Q: What does LDA give for the (100) surface plane of orthorhombic Cd2HgS2Se in Cmc21 (6.3 Å thick film)?
A: The E_vac − E_VBM is 5.87 eV.

Task: estimate the WC result for the (11-20) surface plane of rhombohedral In5NP3As in R3m (8.1 Å thick film).
Answer: E_vac − E_VBM 5.15 eV

Q: What does HISS give for the (010) surface plane of monoclinic InGaS2 in P21/m (11.0 Å thick film)?
A: The E_vac − E_VBM is 5.31 eV.

Task: estimate the HLE16 result for the (101) surface of scheelite SrWO4 in I41/a (14.8 Å film).
Answer: E_vac − E_VBM 7.42 eV

Task: estimate the LDA result for the (100) surface plane of monoclinic Tl2HSBr in P21/m (6.0 Å thick film).
Answer: E_vac − E_VBM 5.15 eV

Task: estimate the HISS+SOC result for the (11-20) surface of NiAs-type MgSe in P63/mmc (11.5 Å film).
Answer: E_vac − E_VBM 6.70 eV

Q: What does r²SCAN give for a 2D sheet of rhombohedral MnPt3O8 in R-3m (2-layer slab) (remark: not the ground state)?
A: The E_vac − E_VBM is 7.47 eV.

Task: estimate the LDA result for the (010) surface plane of orthorhombic CaPb2Te3 in Immm (6.4 Å thick film).
Answer: E_vac − E_VBM 4.88 eV

Task: estimate the r²SCAN result for the (100) surface plane of tetragonal Cs2CdGeTe4 in I-42m (4.5 Å thick film).
Answer: E_vac − E_VBM 5.18 eV

Q: What does HSE give for the (010) surface plane of monoclinic GeSi2O6 in C2/c (11.1 Å thick film)?
A: The E_vac − E_VBM is 7.61 eV.

Q: What does HSEsol give for the (100) surface plane of tetragonal cesium uranate (Cs2UO4) in I4/mmm (10.9 Å thick film)?
A: The E_vac − E_VBM is 4.23 eV.

Q: What does GGA-PBEsol give for the (11-20) surface of MoZnInF6 in P312 (5.5 Å film)?
A: The E_vac − E_VBM is 4.78 eV.

Q: What does r²SCAN give for the (001) surface plane of gamma-TaNO (12.8 Å thick film)?
A: The E_vac − E_VBM is 6.28 eV.

Q: What does LDA give for the (100) surface plane of orthorhombic Cu2SiSe3 in Cmc21 (5.7 Å thick film)?
A: The E_vac − E_VBM is 5.11 eV.

Q: What does r²SCAN give for the (11-20) surface of LiN3 in R-3m (9.7 Å film)?
A: The E_vac − E_VBM is 6.16 eV.

Task: estimate the HSE06+D3(BJ) result for a sheet of PoSbBr in P3m1 (2 layers) (remark: doubtful).
Answer: E_vac − E_VBM 6.75 eV

Q: What does HSE give for the (001) surface plane of monoclinic tin niobate (SnNb2O6) in C2/c (5.6 Å thick film) (remark: doubtful: the cells may differ in a second way, such as a distortion that only some of them made, so their differences needn't come from the stated change)?
A: The E_vac − E_VBM is 7.68 eV.

Task: estimate the PBEsol+U+SOC result for the (100) surface of PuOCl in P4/nmm (9.8 Å film) (remark: doubtful: the run may have ended in a false, metastable or unconverged electronic or spin state).
Answer: E_vac − E_VBM 4.37 eV

Task: estimate the r2SCAN+D3(BJ) result for a sheet of Hf2TiSnS8 in C2/m (2 layers).
Answer: E_vac − E_VBM 6.68 eV

Q: What does GGA-PBEsol give for the (010) surface of PbCd2Se3 in C2/c (18.5 Å film)?
A: The E_vac − E_VBM is 4.56 eV.

Q: What does N12 give for the (001) surface plane of monoclinic LiBeN in P21/c (7.1 Å thick film)?
A: The E_vac − E_VBM is 4.68 eV.

Task: estimate the PBEsol+D3(BJ) result for a 2D sheet of monoclinic InGeS3 in C2/m (1 monolayer).
Answer: E_vac − E_VBM 5.44 eV

Q: What does r²SCAN give for the (101) surface plane of tetragonal BaIn2Te4 in P4/nbm (10.9 Å thick film)?
A: The E_vac − E_VBM is 5.40 eV.

Q: What does r²SCAN give for the (100) surface of Hg2SeTe in Pmn21 (6.7 Å film)?
A: The E_vac − E_VBM is 5.29 eV.

Q: What does GGA-PBEsol give for the (10-11) surface of Li6UO6 in R-3m (10.3 Å film)?
A: The E_vac − E_VBM is 4.74 eV.

Q: What does r²SCAN give for the (010) surface plane of monoclinic InAl3P3As in Cm (4.0 Å thick film)?
A: The E_vac − E_VBM is 6.06 eV.

Q: What does r²SCAN give for the (001) surface plane of monoclinic Na2Li2HfO4 in C2/m (12.2 Å thick film)?
A: The E_vac − E_VBM is 4.42 eV.

Task: estimate the sX-LDA result for the (10-10) surface of ZnPbF6 in R-3 (7.6 Å film).
Answer: E_vac − E_VBM 10.57 eV

Task: estimate the HISS+SOC result for tellurium at the sulfur position (next to 2 Hf and 1 Zr) in a sheet of HfZrS2Se2 (1/12 substitution) (remark: doubtful).
Answer: E_vac − E_VBM 6.51 eV

Task: estimate the HSE12s result for neutral silicon on the aluminum site in a sheet of AlPSiS (48-atom simulation cell) (remark: doubtful).
Answer: E_vac − E_VBM 4.34 eV

Task: estimate the HSE06+D3(BJ) result for a 2D sheet of monoclinic W3Mo2S7Se3 in Cm (1 monolayer) (remark: doubtful).
Answer: E_vac − E_VBM 5.77 eV

Task: estimate the r²SCAN result for the (11-20) surface plane of trigonal CdZn2Se2Te in P3m1 (8.4 Å thick film).
Answer: E_vac − E_VBM 5.81 eV